According to DFT-r2SCAN, Ga4CO4 (I-4) has an a of 7.071 Å, a c lattice constant of 4.647 Å, a D_calc of 5.073 g/cm3 and an average nearest-neighbor distance of 1.884 Å.